{"formula": "Ca2Au4Zn3In", "sg": "#115", "xc": "r²SCAN", "DOS at the Fermi level (SOC included) [per eV per atom]": 0.40}
{"formula": "ZrTe2", "sg": "C2/m", "xc": "r2SCAN+rVV10", "DOS at the Fermi level (SOC included) [per eV per atom]": 0.28}
{"formula": "LaPdSn2", "sg": "Cmcm", "xc": "r²SCAN", "DOS at the Fermi level (SOC included) [per eV per atom]": 0.42}
{"formula": "LaTh2PuS4", "sg": "#10", "xc": "r²SCAN", "DOS at the Fermi level (SOC included) [per eV per atom]": 0.63}
{"formula": "MnPtCuGa", "sg": "F-43m", "xc": "r²SCAN", "DOS at the Fermi level (SOC included) [per eV per atom]": 0.32}
{"formula": "Y3RuPt2In2Sn", "sg": "Amm2", "xc": "r²SCAN", "DOS at the Fermi level (SOC included) [per eV per atom]": 0.57}
{"formula": "RbPuOsO6", "sg": "#74", "xc": "r²SCAN", "DOS at the Fermi level (SOC included) [per eV per atom]": 0.20}
{"formula": "ScHfCu2", "sg": "#123", "xc": "r²SCAN", "DOS at the Fermi level (SOC included) [per eV per atom]": 0.72, "E_coh with spin-orbit coupling [eV per atom]": 4.64}
{"formula": "Ta6RuRh", "sg": "#139", "xc": "r²SCAN", "DOS at the Fermi level (SOC included) [per eV per atom]": 0.55, "E_coh with spin-orbit coupling [eV per atom]": 7.36}
{"formula": "BaAg2GaSn", "sg": "P4/nmm", "xc": "r²SCAN", "DOS at the Fermi level (SOC included) [per eV per atom]": 0.53}
{"formula": "Ag9Au2Sn", "sg": "P4/mmm", "xc": "r²SCAN", "DOS at the Fermi level (SOC included) [per eV per atom]": 0.28}
{"formula": "HfZr2Ni3PdAs4", "sg": "#6", "xc": "r²SCAN", "DOS at the Fermi level (SOC included) [per eV per atom]": 0.16}
{"formula": "Mg6Pd5Sn", "sg": "#71", "xc": "r²SCAN", "DOS at the Fermi level (SOC included) [per eV per atom]": 0.32}
{"formula": "ScHfNi2", "sg": "#38", "xc": "r²SCAN", "DOS at the Fermi level (SOC included) [per eV per atom]": 0.58, "E_coh with spin-orbit coupling [eV per atom]": 5.26}
{"formula": "LaMgAu4Al2", "sg": "R-3m", "xc": "r²SCAN", "DOS at the Fermi level (SOC included) [per eV per atom]": 0.40}
{"formula": "Sr2Pt3AuGa4", "sg": "#115", "xc": "r²SCAN", "DOS at the Fermi level (SOC included) [per eV per atom]": 0.48}
{"formula": "C28H12F2I2N4S12", "sg": "#2", "xc": "r2SCAN+rVV10", "DOS at the Fermi level (SOC included) [per eV per atom]": 0.10}
{"formula": "SrMg8Ir4", "sg": "#139", "xc": "r²SCAN", "DOS at the Fermi level (SOC included) [per eV per atom]": 0.54}
{"formula": "Ca2Ge2Bi", "sg": "#127", "xc": "r2SCAN+rVV10", "DOS at the Fermi level (SOC included) [per eV per atom]": 0.21}
{"formula": "MgFeSn4", "sg": "#140", "xc": "r²SCAN", "DOS at the Fermi level (SOC included) [per eV per atom]": 0.26}
{"formula": "AgAuCd2", "sg": "#225", "xc": "r²SCAN", "DOS at the Fermi level (SOC included) [per eV per atom]": 0.25}
{"formula": "TiPd6Te", "sg": "P4/mmm", "xc": "r²SCAN", "DOS at the Fermi level (SOC included) [per eV per atom]": 0.59}
{"formula": "Pd2Pt4Bi", "sg": "#12", "xc": "r²SCAN", "DOS at the Fermi level (SOC included) [per eV per atom]": 0.81}
{"formula": "HfPd4Au5", "sg": "#2", "xc": "r²SCAN", "DOS at the Fermi level (SOC included) [per eV per atom]": 0.35}